optB88-vdW//rev-vdW-DF2 predicts that the reaction Ru(PhEt)(chd)* → Ru(cyclo[C(CH2CH2)CHCHCHCHCH])(chd)* + H* on Ru(10-15) (PhEt: ethylbenzene, chd: 1,3-cyclohexadiene) (remark: this method puts whole depositions too far uphill; a bond is so stretched that an adsorbate may be little more than its pieces) has a reaction energy (each species adsorbed separately) of 0.13 eV.